Simulation summary

| Formula | Symmetry | Functional | Permittivity at 633 nm (ε1) | Permittivity at 633 nm (ε2) |
|---|---|---|---|---|
| Pt9Sb2Zn | P4/mmm, no. 123 | r²SCAN | 15 | 37 |